(101)-oriented alpha-cristobalite SiO<sub>2</sub> with a silanol number of 4.9 OH/nm2 (all single silanols), reaction O-Si(OEt)3* + N2H4 → O-Si(OEt)2(NHNH2)* + EtOH (co-reactant's ligand exchange; following O-H* + Si(OEt)4 → O-Si(OEt)3* + EtOH; the grafted Si is bonded to one O of the surface), simulation cell of area 1.63 nm² / transition-state theory on RPBE//r2SCAN+rVV10 (remark: r2SCAN+rVV10 missed its lab check on barriers; a higher saddle may lie on the way) / log10 of the rate of crossing the barrier in s⁻¹ (from the gas at 1 Torr, per free site, 100 °C) -15.0 / log10 of the rate of crossing the barrier in s⁻¹ (from the gas at 1 Torr, per free site, 200 °C) -11.7 / log10 of the rate of crossing the barrier in s⁻¹ (from the gas at 1 Torr, per free site, 300 °C) -9.6 / log10 of the rate of crossing the barrier in s⁻¹ (from the gas at 1 Torr, per free site, 400 °C) -8.1 / log10 of the rate constant of crossing the barrier in s⁻¹ (from the adsorbed state, 100 °C) -6.6 / log10 of the rate constant of crossing the barrier in s⁻¹ (from the adsorbed state, 200 °C) -2.8